DFT results

According to N12, P substituting for Se (4-fold site) in PbCd3Se2Te2 [Cm] (1 in 8) (remark: doubtful: it includes the strain energy of another functional's geometry) has a substitution energy of 1.49 eV.